{"formula": "ordered In0.5Ga0.5S0.25Se0.75", "sg": "P3m1", "xc": "PBE+D3(BJ)", "hole mass (harmonic mean over directions) [m_e]": 0.183, "shear modulus (Hill average) [GPa]": 17.01, "Young's modulus (Hill average) [GPa]": 42.61, "elastic constant C11 [GPa]": 75.76, "elastic constant C12 [GPa]": 22.72}
{"formula": "ordered In0.25Ga0.75Se0.5S0.5", "sg": "P3m1", "case": "under biaxial strain of +3.6% in the (0001) plane", "xc": "PBE+D3(BJ)", "volume [Å³ per atom]": 25}
{"formula": "CoNi2Si6", "sg": "I4/mmm", "xc": "PBE", "density of states within about 0.2 eV of the Fermi level [states/eV per atom]": 0.157}
{"formula": "fluorite-type CoSi2", "sg": "Fm-3m", "xc": "r²SCAN+rVV10", "remark": "without LO-TO splitting", "top optical phonon [cm⁻¹]": 355}
{"formula": "ZrPt2NiSi4", "sg": "Pm", "case": "-2.4% strain applied along the [001] axis", "xc": "PBE", "volume [Å³ per atom]": 16}
{"formula": "HT-clinoenstatite MgSiO3", "case": "under biaxial strain of +1.5% in the (001) plane", "xc": "PW91", "energy relative to the unstrained cell [meV/atom]": 2.193, "mean in-plane stress, positive in tension [GPa]": 2.588}
{"formula": "TiMo3Co8", "sg": "P-4m2", "xc": "MACE-MPA-0 (machine-learned potential)", "volume [Å³ per atom]": 12}
{"formula": "CsScPBr", "sg": "R3m", "xc": "HSE06", "theoretical band gap [eV]": 2.6}
{"formula": "Mn3Pt", "sg": "P-4m2", "case": "under biaxial strain of -0.75% in the (001) plane", "xc": "r2SCAN", "net moment [μB per atom]": 0.0}
{"formula": "alpha-GeTe", "sg": "R3m", "xc": "r2SCAN", "hole mass (harmonic mean over directions) [m_e]": 0.213, "measured": "hole mass 0.3 m_e (2e+20 carriers per cm³, density-of-states)"}
{"formula": "Y6Fe16Al7", "sg": "Fm-3m", "xc": "PBE", "volume [Å³ per atom]": 16}
{"formula": "In3GaSe4", "sg": "P3m1", "case": "-1% biaxial strain in the (0001) plane", "xc": "PBE+D3(BJ)", "strain normal to the (0001) plane [%]": 0.593}